Simulation summary

formula	system	functional	remark	r_min(Y–P), charge state q = 0 [Å]	Y off-site displacement, q = 0 [Å]
GaP	Ga-site Y (YGa)	HSE06	this charge state isn't settled	2.58	0.23
B3 AlP	Al-site Y (YAl)	r²SCAN	-	2.61	0.17